1. hydroxylated wurtzite ZnO(0001) (5.6 bridging OH/nm²), surface Zn atom (bonded to 4 O; 1.3 Å below the adsorbate-free surface's top heavy atom; one of 3 alike) beside the adsorbed product of the step O-ZnEt* + O3 → O-Zn(CH2CH2-OOOH)* (earlier: ZnEt2 binds at O-H and loses Et as C2H6), coverage 0.92 per nm²: r2SCAN ΔSCF on r2SCAN+rVV10 geometries (remark: its lab check passed, but had no case like this; the slab has an unscreened polarization field; the product may have lower forms) core-hole screening contribution to the Zn 2p3/2 BE shift relative to the substrate signal 0.10 eV